Calculated properties

Ni8CaF24 [#200], wavelength: 555, thickness: 200 by r2SCAN, from the optical spectrum => plasma energy of the free electrons 2.28 eV
WKO3 [#221] by r2SCAN, from the optical spectrum => plasma energy of the free electrons 5.32 eV
copper germanium telluride (Cu2GeTe3) [#6] by r2SCAN+rVV10, from the optical spectrum => plasma energy of the free electrons 3.47 eV
LaCa4O5 [#87] by r2SCAN, from the optical spectrum => plasma energy of the free electrons 3.45 eV
Zr7Se12 [#162] by r2SCAN, from the optical spectrum => plasma energy of the free electrons 2.25 eV
Zr7Al2MgN11 [#8] by r2SCAN, from the optical spectrum => plasma energy of the free electrons 2.92 eV
Nb2O3N [#44] by r2SCAN, from the optical spectrum => plasma energy of the free electrons 3.06 eV
BiIn2K2Sb [#129], wavelength: 1550, thickness: 10 by PBEsol, from the optical spectrum => plasma energy of the free electrons 3.96 eV